First-principles data

- InScN2 [P4/mmm], ε_biax = -2% in the (001) plane: PET-OMat-S (machine-learned potential) energy relative to the unstrained cell 10.67 meV/atom, mean in-plane stress, positive in tension -7.322 GPa
- AlSrSiH [P3m1], ε_biax = -2.25% in the (0001) plane: GGA-PBE energy relative to the unstrained cell 10.77 meV/atom, mean in-plane stress, positive in tension -4.124 GPa
- MoMgN2 [P6_3/mmc], ε_biax = +1% in the (0001) plane: GGA-PBEsol energy relative to the unstrained cell 3.934 meV/atom, mean in-plane stress, positive in tension 6.730 GPa
- antifluorite sodium selenide, uniaxial strain ε = +1.5% along [001]: GGA-PBEsol energy relative to the unstrained cell 0.652 meV/atom, uniaxial stress, positive in tension 0.583 GPa
- B2PSb [R3m], ε_biax = +3% in the (0001) plane: rev-vdW-DF2 energy relative to the unstrained cell 23.97 meV/atom, mean in-plane stress, positive in tension 7.965 GPa
- AlGaSb2 [P-4m2], +2.4% biaxial strain parallel to (001), zero out-of-plane strain: PBEsol+D3(BJ) energy relative to the unstrained cell 12.39 meV/atom, mean in-plane stress, positive in tension 2.789 GPa
- silicon carbide (SiC) [P3m1], ε_biax = +1.5% in the (0001) plane: GFN1-xTB (tight binding) energy relative to the unstrained cell 7.339 meV/atom, mean in-plane stress, positive in tension 6.635 GPa
- NbTa2N3 [R32], ε_biax = +3.6% in the (0001) plane: AM05 energy relative to the unstrained cell 63.22 meV/atom, mean in-plane stress, positive in tension 25.34 GPa
- layered LiCoO2 [R-3m], +1.5% biaxial strain in the (0001) plane, other dimensions held: GGA-PBEsol energy relative to the unstrained cell 4.716 meV/atom, mean in-plane stress, positive in tension 6.816 GPa
- KLiTe [P4/nmm], -1% uniaxial strain along [001]: DFT-LDA energy relative to the unstrained cell 0.255 meV/atom, uniaxial stress, positive in tension -0.271 GPa
- B1 scandium mononitride, uniaxial strain ε = +2.4% along [110]: PET-MAD-S 1.6 (machine-learned potential) energy relative to the unstrained cell 7.466 meV/atom, uniaxial stress, positive in tension 8.815 GPa
- hcp titanium, +3% biaxial strain parallel to (0001), zero out-of-plane strain: PET-OMat-S (machine-learned potential) energy relative to the unstrained cell 23.87 meV/atom, mean in-plane stress, positive in tension 6.455 GPa
- Ta2Si [I4/mcm], +3% biaxial strain in the (110) plane: PET-OMAD-S (machine-learned potential) energy relative to the unstrained cell 27.39 meV/atom, mean in-plane stress, positive in tension 8.813 GPa
- AlGa2BN4 [P-42m], ε_biax = +1.5% in the (001) plane: PET-OMat-S+D3(BJ) (machine-learned potential) energy relative to the unstrained cell 4.679 meV/atom, mean in-plane stress, positive in tension 5.090 GPa
- Al2BAs3 [I-4m2], -0.5% biaxial strain in the (110) plane: PET-MAD-S 1.6 (machine-learned potential) energy relative to the unstrained cell 0.551 meV/atom, mean in-plane stress, positive in tension -0.821 GPa
- cubic BAs [F-43m], -1.5% uniaxial strain along [110]: PET-MAD-S 1.6 (machine-learned potential) energy relative to the unstrained cell 2.856 meV/atom, uniaxial stress, positive in tension -4.476 GPa
- YGaN2 [P-4m2], +0.75% biaxial strain in the (110) plane: PET-MAD-S 1.6 (machine-learned potential) energy relative to the unstrained cell 0.751 meV/atom, mean in-plane stress, positive in tension 1.045 GPa
- GeSi3 [P-4m2], shear strain of +1.5% between the [110] and [001] directions: PET-MAD-S 1.6 (machine-learned potential) energy relative to the unstrained cell 0.842 meV/atom, shear stress 0.911 GPa
- Al2GaP2Sb [P3m1], uniaxial strain ε = +2% along [0001]: PET-OMat-S (machine-learned potential) energy relative to the unstrained cell 3.577 meV/atom, uniaxial stress, positive in tension 2.413 GPa
- ZrW2 [Fd-3m], +0.5% biaxial strain in the (110) plane: MACE-MPA-0 (machine-learned potential) energy relative to the unstrained cell 1.071 meV/atom, mean in-plane stress, positive in tension 1.820 GPa
- zinc-blende GaAs [F-43m], -3% biaxial strain in the (001) plane: PET-OMAD-S+D3(BJ) (machine-learned potential) energy relative to the unstrained cell 13.71 meV/atom, mean in-plane stress, positive in tension -3.431 GPa
- fluorite-type platinum dialuminide, ε_biax = +3% in the (110) plane: GGA-PBEsol (remark: doubtful) energy relative to the unstrained cell 13.40 meV/atom
- rock-salt TiN [Fm-3m], -0.5% biaxial strain in the (110) plane: MEAM (force field) energy relative to the unstrained cell 0.914 meV/atom, mean in-plane stress, positive in tension -3.074 GPa
- ZnO [F-43m], +4.5% biaxial strain in the (111) plane: Tersoff (force field) energy relative to the unstrained cell 31.63 meV/atom, mean in-plane stress, positive in tension 8.622 GPa